With r2SCAN+rVV10, we obtain for rock salt GaN with Be on 6.25% of the cation sites and compensating vacancies on 2.08% of the N sites (stress-free, one quasi-random Ga45Be3N47 cell) an effective coordination number of Ga of 5.7, a mean bond length at Ga sites of 2.091 angstrom, an effective coordination number of Be of 3.3, a mean bond length at Be sites of 1.738 angstrom, an effective coordination number of N of 5.4 and a mean bond length at N sites of 2.062 angstrom.